First-principles data

Calculations on H interstitial near the interface of SiO₂ on both c-plane faces of 4H-SiC (model no. 3) (0.1 Å into the amorphous SiO2 from interface 2, the C face, (000-1), of 4H-SiC against SiO2, bonded to 1 C at charge +1, bonded to 1 Si at charge -1) with TASK (remark: one site in one model; its depth differs with its charge; the same calculation in HSE06 missed its lab check) yield an Et − Ev (+1/-1), 4H-SiC of 1.97 eV.